Computed values

Au2NiGa (space group P4/mmm, no. 123), same cell size and shape as Ir2NiGa by PBEsol -> mean nearest-neighbour distance 2.561 Å, mean distance d_avg of the 8 nearest atoms from the Au site 2.561 Å
Ca2Sn2SiP (space group P4mm, no. 99), same cell size and shape as Ca2Sn2AsP by r2SCAN -> mean nearest-neighbour distance 2.628 Å, average distance from the Si site to the atoms in its nearest-neighbour shell 2.480 Å
ordered Sc0.5Ga0.5N (space group Pmc21, no. 26), same cell size and shape as ScAlN2 by PBEsol -> mean nearest-neighbour distance 1.955 Å
CoSnSi (space group F-43m, no. 216), same cell size and shape as CoAlSi by r2SCAN -> mean nearest-neighbour distance 2.362 Å, mean distance d_avg of the 4 nearest atoms from the Sn site 2.362 Å
Cs2HfBr5I (space group I4mm), +2% uniaxial strain along [110], other dimensions held by r2SCAN -> mean nearest-neighbour distance 2.940 Å, smallest first-neighbour distance of hafnium 2.609 Å, longest Hf bond length in the first coordination shell 2.878 Å
GaBP2 (space group P3m1), +3% biaxial strain in the (0001) plane, other dimensions held by HSE06 -> mean nearest-neighbour distance 2.126 Å, smallest first-neighbour distance of phosphorus 1.987 Å, longest P bond length in the first coordination shell 2.375 Å
In2GaAlP4 (space group Cm), -3.6% biaxial strain in the (100) plane, other dimensions held by r2SCAN -> mean nearest-neighbour distance 2.361 Å, smallest first-neighbour distance of indium 2.453 Å, longest In bond length in the first coordination shell 2.510 Å
FrFeF6 (space group R-3m), on the lattice of FrRuF6 by HSE06 -> mean nearest-neighbour distance 1.948 Å, mean distance d_avg of the 6 nearest atoms from the Fe site 1.744 Å
AgAl4 (space group I4/mmm), on the lattice of CuAl4 by PBEsol -> mean nearest-neighbour distance 2.736 Å, mean distance d_avg of the 12 nearest atoms from the Ag site 2.763 Å
Fe3PdO (space group Pm-3m), on the lattice of Fe3PdN by r2SCAN -> mean nearest-neighbour distance 2.084 Å, mean distance d_avg of the 6 nearest atoms from the O site 1.924 Å
InGaZnO4 (space group R3m), +3% shear strain between [0001] and [11-20] by r2SCAN -> mean nearest-neighbour distance 1.985 Å, smallest first-neighbour distance of zinc 1.976 Å, longest Zn bond length in the first coordination shell 2.000 Å
defect chalcopyrite MnGa2S4, biaxially strained by +3% in the (001) plane, cell otherwise fixed by HSE06 -> mean nearest-neighbour distance 2.327 Å, smallest first-neighbour distance of gallium 2.297 Å, longest Ga bond length in the first coordination shell 2.312 Å
CdHfN2 (space group I-42d, no. 122), same cell size and shape as ZnHfN2 by r2SCAN -> mean nearest-neighbour distance 2.024 Å, mean distance d_avg of the 4 nearest atoms from the Cd site 2.140 Å
Co2NiSn3 (space group C2/m, no. 12), same cell size and shape as Co2NiAl3 by PBEsol -> mean nearest-neighbour distance 2.387 Å, average distance from the Sn site to the atoms in its nearest-neighbour shell 2.608 Å
berndtite (SnS2) (space group P-3m1, no. 164), biaxially strained by -4.5% in the (0001) plane, cell otherwise fixed by r2SCAN+D3(BJ) -> mean nearest-neighbour distance 2.522 Å, smallest first-neighbour distance of tin 2.522 Å, longest Sn bond length in the first coordination shell 2.522 Å
FeSi (space group Pm-3m, no. 221), biaxially strained by +2% in the (110) plane, cell otherwise fixed by r2SCAN -> mean nearest-neighbour distance 2.377 Å, smallest first-neighbour distance of iron 2.377 Å, longest Fe bond length in the first coordination shell 2.408 Å